Calculated properties

α-cristobalite SiO2(101) slab bearing 4.9 single silanols (≡Si-OH) per square nanometer of surface, band of the O-H stretch of weakly hydrogen-bonded OH bonded to Si (the highest in wavenumber of 3 such; one mode per cell) at the reacting site after the step O-H* + HfI4 → O-HfI3* + HI, slab model with a cell area of 1.6 nm²; r²SCAN+rVV10 (remark: such values missed their lab check in r2SCAN+rVV10; the product may have lower forms); ν̃_harm: 3782 cm-1; harmonic wavenumber ν̃ of the deuterated analogue (D instead of H): 2755 cm-1
alpha-Al2O3 in R-3c, Hf on Al's site next to a vacancy of O, charge -1, spin 1, about C1 symmetry, nucleus: O with 4 Al at 1.86 to 1.98 Å, 3.23 Å from the atom with the most spin; PBEsol on HSE06 geometries (remark: the ground state is unsure); ¹⁷O A_iso: -35.7 MHz; anisotropic ¹⁷O hyperfine coupling constant b (A∥ = a + 2b): -2.74 MHz; ¹⁷O quadrupole coupling constant: 2.26 MHz; net unpaired spin inside the atomic Voronoi polyhedron: 0.064 electrons
Ga on Si's site near the interface of Si3N4 on the polar faces of GaN, 2.8 Å into the amorphous Si3N4 from interface 2, the N face, (000-1), of GaN against Si3N4, at a site bonded to 4 N, Fermi level at the VBM of GaN, against α-Ga and Si; HSE06 (remark: one site in one model; a hybrid's energy for a metal is a doubtful reference; not checked against measurements); formation energy (q = 0): 3.34 eV; formation energy (q = -1): 4.21 eV
pristine (-111) facet of m-HfO2, surface Hf atom (bonded to 6 O and H; 1.4 Å below the adsorbate-free surface's top heavy atom) beside intact adsorbed SiHMe3, adsorbate coverage of 0.76 per nm²; HSE06 ΔSCF on r²SCAN+rVV10 geometries (remark: its lab check passed, but had no case like this; less sure for a transition metal in a compound); Hf 4f7/2 BE shift from the substrate signal: 0.07 eV
an O vacancy with added 2 H near the interface of amorphous La2O3 on amorphous SiO2, 6.0 Å into the amorphous SiO2 from interface 1; HISS (remark: one site in one model; the passivant doesn't stay bonded at the defect; includes a wider rearrangement of the stack; an unsure charge correction; not checked against measurements); energy released on binding 2 free H atoms, for EF = E_VBM of amorphous La2O3: 9.39 eV
dissociation of adsorbed Si2Cl6 into adsorbed SiCl2SiCl3 and Cl on Si/Ti-terminated C54 TiSi2(131) (a < b < c setting); RPBE//rev-vdW-DF2 (remark: the saddle is mainly another motion than the bond's breaking); saddle-point energy with respect to the gaseous reactant: 0.49 eV
amorphous Si3N4 at surface coverages of 4.3 nm⁻² for NH2 and 4.3 nm⁻² for NH, band of the Si-N stretch of NH bonded to Hf and Si (one mode per cell) at the reacting site after the step N-H* + Hf(NMe2)4 → N-Hf(NMe2)3* + HNMe2, slab model with a cell area of 1.2 nm²; PBEsol (remark: one small patch, and a learned potential made the glass; the product may have lower forms); average length of the stretching bonds: 1.718 Å
an extra Re atom in amorphous W2C, relaxed from the largest voids, mean over sites; RPBE on r²SCAN geometries (remark: not checked against measurements; a learned potential made the glass; an estimate, as the glass settled further at some sites; the glass settled further at some sites); E_sol (ref. bulk Re): 0.63 eV
the reaction Ru(EtCp)2* → Ru(cyclo[C(CH2CH3)CCHCHCH])(EtCp)* + H* on Ru(10-15) precovered with 11.8 H per nm², 1.69 nm² cell; RPBE//rev-vdW-DF2 (remark: an adsorbate's ring lies on the surface, and has nearly left its metal; an adsorbed state may be short-lived; the reactant is unbound in this method, so this means little); activation barrier relative to the adsorbed reactant: 1.17 eV
polar orthorhombic (Pca21) Hf0.25Zr0.75O2 with Ca on 3.12% of the cation sites and compensating vacancies on 1.56% of the O sites, stress-free, one quasi-random Zr24Hf7CaO63 cell, uniform polarization reversal through the tetragonal structure; r2SCAN (remark: the same calculation in r2SCAN+rVV10 missed its lab check; real films switch at far lower fields); intrinsic coercive field from the maximum slope of the switching path, forward: 9.1 MV/cm; ideal coercive field from the steepest point of the switching energy profile, backward: 7.0 MV/cm
AlH(CH3)2 adsorbed on Al-terminated RuAl(100) precovered with 1.9 chd per nm², 1.61 nm² cell, chd: 1,3-cyclohexadiene; r²SCAN+rVV10//rev-vdW-DF2 (remark: the same calculation in rev-vdW-DF2 missed its lab check on clean surfaces; the clean surface's cell may differ in width); change in E_ads with respect to the pristine surface (positive = less strongly bound): -0.09 eV
amorphous In2O3, In atom (bonded to 6 O; 3.51 Å from the defect) at an O vacancy holding one H (charge +1; as H on metal; the missing O was bonded to 4 In; nearest metals In at 2.3 Å, In at 2.4 Å, In at 2.5 Å, In at 2.6 Å and In at 3.5 Å); r2SCAN (remark: such values missed their lab check, which had only other elements; a learned potential made the glass); ¹¹⁵In quadrupolar coupling constant C_Q: -167 MHz; asymmetry parameter η of the electric field gradient tensor: 0.20
A-type lanthanum(III) oxide, bismuth at the lanthanum position; G0W0@r²SCAN + r²SCAN relaxation energies (remark: spin-orbit coupling matters here, and is left out; r2SCAN misplaces the host's 4f levels; the host's gap may be too narrow; not converged with the cell's size; not checked against measurements); (2−/4−) thermodynamic transition level above the valence band edge: 4.30 eV
wurtzite aluminium nitride, iridium at the aluminum position, charge -1, spin 3/2, about C3v symmetry, nucleus: Al with 4 N at 1.88 to 1.90 Å, 5.3 Å from the atom with the most spin, mean of 6 alike; r²SCAN on HSE06 geometries; ²⁷Al quadrupolar coupling constant: 1.82 MHz; net unpaired spin inside the atomic Voronoi polyhedron: 0.001 electrons
Ge(111), with one H on each top Ge atom, etch step (*Ge)GeF3 + HF(g) + HF(g) → *GeH + GeF4(g) + HF(g) (HF breaking the last Ge-Ge back bond, with a second HF as the proton's relay; once the site has reacted with 2 HF), 1.25 nm² cell; HSE06-D3(BJ)//r²SCAN+rVV10 (remark: not checked against measurements; may include the relief of strain in an etched pit; other bonds change too; the product probably lies well above its usual form); ΔE_rxn with reactants and products at infinite separation: 1.41 eV
rutile (titanium(IV) oxide), osmium at the titanium position, net spin moment: 2 μB for charge +2, 3 μB for charge +1; r2SCAN (remark: depends on the cell's size; such values missed their lab check); ΔE_rel at q = +2, initial geometry q = +1: 0.64 eV; Huang–Rhys factor for lattice relaxation after the charge-state change +1 → +2, evaluated in charge state +2: 11; effective phonon frequency ħΩ for charge state +2 in the +2/+1 configuration coordinate diagram: 47 meV; ΔE_rel at q = +1, initial geometry q = +2: 0.69 eV; Huang–Rhys factor for lattice relaxation after the charge-state change +2 → +1, evaluated in charge state +1: 12; effective phonon frequency ħΩ for charge state +1 in the +2/+1 configuration coordinate diagram: 49 meV
ordered Ga0.875Al0.125As in #216, bromine at the arsenic position, site 16e of an ordered alloy, 4 Ga neighbours, ⟨d⟩ = 2.46 Å; HSE06 (remark: spin-orbit coupling matters here, and is left out; a less sure level; may be too deep); (2+/1+) thermodynamic transition level above the valence band edge: 1.36 eV; (2+/1+) thermodynamic transition level below the conduction band edge: 0.13 eV
Ba-W co-doped m-HfO2 (P21/c), 3.12 cat% Ba and 3.12 cat% W, unstressed, disorder represented by a single Hf30BaWO64 quasirandom cell; r2SCAN (remark: not checked against measurements); ⟨ε∞⟩: 4.64
gaseous GeCl3F; ωB97X-D3(BJ); magnitude of the dipole moment: 0.91 D
H_i defect in amorphous In-Si-Zn oxide, cation ratio In:Si:Zn = 3:1:2, charge -1, hydroxyl O bonded to Zn at 1.98 and 2.06 Å and In at 2.17 Å, next O at 1.5 Å from H; r2SCAN (remark: a learned potential made the glass; this method's wavenumbers just missed their lab check); harmonic ν(O-H): 2750 cm-1; length of the O–H bond: 1.013 Å; net Bader charge of H: 0.62 e
amorphous InGaZnO_x (In/Ga/Zn molar ratio 5/1/3), O atom (bonded to 2 In and 1 Ga; 3.07 Å from the defect) at an O vacancy (charge 0; the missing O was bonded to 4 In; nearest metals In at 1.8 Å, In at 1.9 Å, In at 1.9 Å, In at 3.6 Å and In at 3.7 Å); LAK on r²SCAN geometries (remark: such values missed their lab check; a learned potential made the glass); NQCC C_Q for ¹⁷O: 4.45 MHz
amorphous indium zinc oxide with an atomic In:Zn ratio of 1:3, Zn atom (bonded to 4 O; 2.79 Å from the defect) at an O vacancy with one H 3.5 Å away (charge -1; as H on metal; the missing O was bonded to 1 In and 3 Zn; the metals nearest to the vacant site are Zn at 1.5 Å, Zn at 2.0 Å, Zn at 2.1 Å, In at 2.1 Å and In at 3.5 Å); HSE06 on r²SCAN geometries (remark: such values missed their lab check; a learned potential made the glass; it may ionize in a larger cell; metals trap two of the electrons, and in HSE06 such forms are almost never as stable as charge +1); ⁶⁷Zn NMR quadrupolar coupling parameter C_Q: 30.7 MHz
CoAl in Pm-3m, in tension along [100], other stresses relaxed; r2SCAN (remark: run without spin, though a magnetic state lies lower at the highest stress; past the first instability in r2SCAN); stiffness of the softest long-wavelength acoustic mode at a tensile strain of 27.5%: 39.3 GPa; stiffness of the softest long-wavelength acoustic mode at a tensile strain of 30%: 34.6 GPa; stiffness of the softest long-wavelength acoustic mode at a tensile strain of 35%: 15.5 GPa; stiffness of the softest long-wavelength acoustic mode at a tensile strain of 55%: -43.4 GPa
reaction Ge(GeH3)(OH)2-GeH3 + HF2⁻ (Ge-Ge cleavage, aqueous, Ge cluster model), 4 added explicit waters, c(etchant) = 1 mol/L, along the associative path; r²SCAN-D4/SMD//B3LYP-D4 (remark: this method missed its lab check; the change with temperature is unreliable; ωB97M-V's barriers for Ge and SiGe are far above those from measured etch rates); log10 of the reaction rate per bond in 1/s from the Eyring equation at 80 °C with 1 M etchant: -4.0
one CO molecule on free-standing monolayer h-BN with a 13-atom hole (the three rings about one B) whose 9 rim atoms each carry one H; rev-vdW-DF2 on r²SCAN+rVV10 geometries (remark: r2SCAN+rVV10 missed its lab check on the few such cases measured); physisorption energy E_phys (negative if exothermic): -0.142 eV
hexafluorobutadiene adsorbed on bare MgO(100), coverage 0.71 per nm², reacted: split into C4F5 (on Mg and O) and F (on Mg), 1 C-F bond opened; ωB97M-V//r²SCAN+rVV10 (remark: not checked against measurements; other products may be lower); reactive adsorption energy relative to the gas-phase molecule (negative = exothermic): -2.83 eV
fluorinated wurtzite ZnO(10-10), with 11.9 F per nm², ligand transfer F* + Ga(NMe2)3 → NMe2* + GaF(NMe2)2, which hands NMe2 to a top Zn atom (originally bonded to 4 F and 1 O), 1.34 nm² cell; RPBE//r²SCAN+rVV10 (remark: r2SCAN+rVV10 missed its lab check on barriers; a higher saddle may lie on the way; a more strongly bound state lies off this path; the path was followed in a higher electronic state; the surface is metastable, as it has a lower form); overall barrier including desorption (largest rise from any state to a later one): 2.10 eV
elementary reaction Al(C2H5)2(ads) + ZrI4(ads) → Al(C2H5)2I(ads) + ZrI3(ads) on the Al-terminated (110) surface of ZrAl3 (D0_23); rev-vdW-DF2 (remark: a reactant or product has no intact minimum); d(Zr–I) at the transition state for the bond being cleaved: 4.61 Å; Al-I bond length in the transition state (forming bond): 3.12 Å; magnitude of the TS imaginary frequency with the slab atoms held fixed: 22 cm-1; transition-state net Bader charge of the adsorbate: -1.58 e
polar orthorhombic (Pca21) HfO2 with Lu on 6.25% of the cation sites and compensating vacancies on 1.56% of the O sites, (001) film at 0% biaxial strain, one quasi-random Hf30Lu2O63 cell, uniform polarization reversal with oxygen crossing the cation planes, through Pbcm; LDA (remark: the same calculation in r2SCAN+rVV10 missed its lab check; real films switch at far lower fields); intrinsic coercive field from the maximum slope of the switching path, forward: 20.0 MV/cm; ideal coercive field from the steepest point of the switching energy profile, backward: 19.4 MV/cm
an In vacancy near the interface of HfO2 on In-terminated InAs(001), 6.7 Å into the InAs from interface 2, the lower cation-terminated (001) face of InAs against HfO2, at a site bonded to 4 As; r2SCAN (remark: one site in one model; one charge is only metastable; the defect moves or rebonds away from this site; a broken-symmetry spin state; the same calculation in HSE06 missed its lab check); 0/-1 CTL relative to the InAs VBM: 0.43 eV
zinc blende GaN with Zn on 37.5% of the cation sites and W on 12.5% of the cation sites, stress-free, one quasi-random Ga24Zn18W6N48 cell; r²SCAN+rVV10; mean qB(Ga): 1.65 e; mean qB(Zn): 1.11 e; mean qB(W): 2.44 e; mean qB(N): -1.55 e
a shorted capacitor of wurtzite Al0.67Sc0.33N (0001) between Pt(111) electrodes, 8 cation planes thick, ordered alloy with zigzag chains of the rarer cation, fcc Pt strained to fit the film, single domain, with 1/3 O added for each outermost cation at its top interface, at the bottom electrode; PBEsol with a finer k-mesh on r²SCAN+rVV10 geometries (remark: the same calculation in r2SCAN+rVV10 missed its lab check; an interface reacted; includes any change in the interface's bonding); change in electron Schottky barrier height on polarization reversal (P away from minus toward the electrode): -0.54 eV